Simulation summary

Q: What does r2SCAN give for NaBeAs (space group P-6m2) (remark: doubtful)?
A: The mean electron effective mass is 0.39 m_e.

Task: estimate the r2SCAN result for Mg₂Cd₃ZnTe₆ (space group C222, #21).
Answer: lowest optical phonon at the zone centre (negative if imaginary) 39.36 cm⁻¹, mean lattice thermal conductivity at 300 K 5.066 W/(m K) and mean lattice thermal conductivity at 300 K with a single isotope of each element 5.165 W/(m K)